Simulation summary

bare monoclinic HfO2(001), ordered monolayer of the thiol C4H10S (R-SH → RS* + H*, R = butyl, H* on a surface anion), 2.53 molecules per nm², 2 per cell; rev-vdW-DF2 (remark: this kind of calculation missed its lab check; such tilts were far too large); mean tilt of the tails from the surface normal 52.5 degrees